Within r2SCAN with HSE06's shift, non-crystalline Ta–Nb–Ba–O (23.8 at.% Ta, 3.3 at.% Nb, 2.7 at.% Ba and 70.3 at.% O) (remark: a learned potential made the glass) is found to have a computed Tauc gap of 4.443 eV and a refractive index at 633 nm of 2.098. non-crystalline Si–Al–Sr–O (24.3 at.% Si, 6.2 at.% Al, 5.8 at.% Sr and 63.7 at.% O) was studied in r2SCAN with HSE06's shift (remark: a learned potential made the glass), where its computed Tauc gap equals 6.599 eV and its refractive index at 633 nm equals 1.542. Within r2SCAN with HSE06's shift, non-crystalline Ti–Nb–Si–O (16 at.% Ti, 12.2 at.% Nb, 3.1 at.% Si and 68.7 at.% O) (remark: a learned potential made the glass) is found to have a computed Tauc gap of 4.140 eV and a refractive index at 633 nm of 2.202. Within r2SCAN with HSE06's shift, non-crystalline AgGeTe (atomic ratio Ag:Ge:Te = 9:24:67) (remark: a learned potential made the glass; this method failed a lab check: Tauc gap, between like materials) is found to have a computed Tauc gap of 0.387 eV. Within r2SCAN with HSE06's shift, non-crystalline Hf–Si–Al–Zr–O (18.4 at.% Hf, 9.5 at.% Si, 4.4 at.% Al, 1.7 at.% Zr and 65.9 at.% O) (remark: a learned potential made the glass) is found to have a computed Tauc gap of 5.755 eV and a refractive index at 633 nm of 1.872. non-crystalline GeAsSe (atomic ratio Ge:As:Se = 13:38:49) was studied in r2SCAN with HSE06's shift (remark: a learned potential made the glass; this method failed a lab check: Tauc gap, between like materials), where its computed Tauc gap equals 1.394 eV. Within r2SCAN with HSE06's shift, non-crystalline Hf–Si–O–N (29.7 at.% Hf, 7 at.% Si, 43 at.% O and 20.3 at.% N) (remark: a learned potential made the glass) is found to have a computed Tauc gap of 3.854 eV and a refractive index at 633 nm of 2.220. non-crystalline Hf–Ta–Zr–O (24.6 at.% Hf, 5.5 at.% Ta, 2.3 at.% Zr and 67.6 at.% O) was studied in r2SCAN with HSE06's shift (remark: a learned potential made the glass), where its computed Tauc gap equals 5.089 eV and its refractive index at 633 nm equals 2.117. Within r2SCAN with HSE06's shift, non-crystalline Ta–Ga–Pb–O (18.6 at.% Ta, 9.1 at.% Ga, 6.1 at.% Pb and 66.2 at.% O) (remark: a learned potential made the glass) is found to have a computed Tauc gap of 4.332 eV and a refractive index at 633 nm of 2.080. non-crystalline InSbSe (atomic ratio In:Sb:Se = 18:24:58) was studied in r2SCAN with HSE06's shift (remark: a learned potential made the glass; this method failed a lab check: Tauc gap, between like materials), where its computed Tauc gap equals 1.402 eV. Within r2SCAN with HSE06's shift, amorphous Al87Y8Hf5 oxide (remark: a learned potential made the glass) is found to have a computed Tauc gap of 5.824 eV and a refractive index at 633 nm of 1.720. Within r2SCAN with HSE06's shift, non-crystalline Al–B–Ti–O (24.8 at.% Al, 7.8 at.% B, 6.2 at.% Ti and 61.2 at.% O) (remark: a learned potential made the glass) is found to have a computed Tauc gap of 4.517 eV and a refractive index at 633 nm of 1.765. Within r2SCAN with HSE06's shift, non-crystalline Al–Mg–O (28.3 at.% Al, 14.6 at.% Mg and 57.1 at.% O) (remark: a learned potential made the glass) is found to have a computed Tauc gap of 5.078 eV and a refractive index at 633 nm of 1.648. Within r2SCAN with HSE06's shift, non-crystalline GeSbTeSe (atomic ratio Ge:Sb:Te:Se = 10:55:26:9) (remark: a learned potential made the glass; this method failed a lab check: Tauc gap, between like materials) is found to have a computed Tauc gap of 0.423 eV. Within r2SCAN with HSE06's shift, non-crystalline GeSbTe (atomic ratio Ge:Sb:Te = 17:8:75) (remark: a learned potential made the glass; this method failed a lab check: Tauc gap, between like materials) is found to have a computed Tauc gap of 0.639 eV. non-crystalline Zr–Ti–Y–O (21 at.% Zr, 7.2 at.% Ti, 6.2 at.% Y and 65.6 at.% O) was studied in r2SCAN with HSE06's shift (remark: a learned potential made the glass), where its computed Tauc gap equals 4.490 eV and its refractive index at 633 nm equals 2.189.